Calculated properties

[revTPSS] LaNi12B6 (Cmc2_1, No. 36): magnetization M = 0.0 μ_B/atom
[revTPSS] zinc-blende cuprous fluoride: magnetization M = 0.0 μ_B/atom
[r²SCAN] GdB6 (gadolinium hexaboride) (Pm-3m, No. 221) (remark: in its own antiferromagnetic order): magnetization M = 0.0 μ_B/atom
[r²SCAN] L21 Ru2VSi (remark: in its own antiferromagnetic order): magnetization M = 0.0 μ_B/atom
[PBE+D3] inverse spinel NFO (Imma, No. 74) (remark: D3 may have made this false): magnetization M = 0.3 μ_B/atom; vs measured: NiFe2O4 (inverse spinel, Fd-3m): saturation moment per atom 0.329 μB (0 K)
[HSE] A15 V3Si (Pm-3n): magnetization M = 0.1 μ_B/atom
[r2SCAN0] alpha-manganese(II) sulfate (remark: in its own antiferromagnetic order): magnetization M = 0.0 μ_B/atom
[vdW-DF2] CsCl-type HfRu: magnetization M = 0.0 μ_B/atom